| Crystal | Symmetry | Theory | Magnetic moment [μB/atom] |
|---|---|---|---|
| Pb(OH)$_2$ | Pmn2$_1$, #31 | r2SCAN+rVV10 | 0.0 |
| Sr$_3$ICl$_5$ | R3m, #160 | HSE06+D3 | 0.0 |